{"compound": "a-InGaZnO4 at a low density of 5.53 g/cm³", "system": "Ga atom (neighbours O at 1.76, 1.82 and 1.94 Å; H at 1.72 Å; nearest metal Zn at 3.03 Å; 1.72 Å from the defect) at an O vacancy holding one H (charge +1; as H on metal; the missing O was bonded to 1 In and 2 Ga; nearest metals Ga at 1.8 Å, Ga at 1.8 Å, In at 2.2 Å, Zn at 3.4 Å and In at 3.4 Å)", "method": "LAK on r2SCAN geometries", "remark": "such values missed their lab check; a learned potential made the glass", "⁷¹Ga quadrupole coupling C_Q (eQV_zz/h) [MHz]": -30.2, "asymmetry ηQ of the quadrupole coupling tensor": 0.78}